With DFT-r2SCAN, we obtain for the Zn₂SiTe₄(101) surface (No. 121) a surface energy of 0.3 J/m².
Calculations on Mg₃ZnS₄ (No. 31) with DFT-HSE06 yield a calculated band gap of 4.2 eV.